The (100) surface plane of ThNiSi3 in I4mm was studied in r2SCAN, where its adsorption energy of whole H2 in r2SCAN equals -0.16 eV.
The (21-1) surface of Pd2CuAg7 in Pm was studied in r2SCAN, where its adsorption energy of whole H2 in r2SCAN equals -0.22 eV.